DFT results

[r2SCAN] CaCu4In (F-43m): D_calc = 7.32 g/cm^3, energy above the convex hull of competing phases = 22 meV per atom, atomization energy per atom = 3.53 eV/atom, D(E_F) = 0.45 per eV per atom